Computed values

r2SCAN predicts that Li3ClI2 in Imm2 (+0.75% biaxial strain in the (001) plane) has a lattice constant a of 4.373 Å, a lattice constant b of 13.17 Å, a lattice constant c of 5.921 Å, a density of 3.021 g/cm³, a mean distance to the nearest neighbour of 2.518 Å and a shortest distance from Li to its first shell of neighbours of 2.378 Å.
MACE-MPA-0 (machine-learned potential) predicts that MoIrPt8 in P4/m, #83 has a transverse speed of sound in a polycrystal of 2.141 km/s and an elastic Debye temperature of 288.2 K.
mBEEF gives V5Ge in Cmmm, #65 an energy of formation of -0.2 eV/atom.
HSE06 predicts that Nb5Mo in Cmmm (-2.4% uniaxial strain along [010]) has a calculated band gap of 0.0 eV.
PBE0 predicts that RbCsI2S6 in Pm, #6 has a calculated band gap of 2.8 eV.
LDA predicts that In2Al2P3As in R3m, #160 (+3% biaxial strain parallel to (0001)) has a calculated band gap of 0.6 eV.
PET-OMAD-S+D3(BJ) (machine-learned potential) predicts that Li2MgI4 in Cmmm (remark: without LO-TO splitting) has a top optical phonon of 319 cm-1.
PBEsol predicts that HgCdSeTe in I212121, #24 has a bulk modulus of 46 GPa.
WC predicts that Sr2CuO4 in I4/mmm, #139 has a density of states within about 0.2 eV of the Fermi level of 0.592 states/eV per atom.
MACE-MPA-0+D3(BJ) (machine-learned potential) predicts that YBr3 in C2/m, #12 has a volume of 35 Å³/atom.
r2SCAN predicts that Ba2HfS4 in I4/mmm, #139 (-2.25% biaxial strain parallel to (001)) (remark: doubtful) has a mean electronic relative permittivity of 6.298 and a long-wavelength refractive index (mean over directions) of 2.510.
PBEsol predicts that Mg2BeHgZn2Te6 in C2, #5 (remark: doubtful) has a static permittivity of 11.